DFT results

AgPbBr3 in Pm, #6 ((001) in-plane biaxial strain of +2.4%) was studied in HSE06 hybrid DFT, where its theoretical smallest direct gap equals 3.391 eV.
WIr5 in Cmmm, #65 was studied in r²SCAN+SOC, where its formation energy equals -0.22 eV/atom.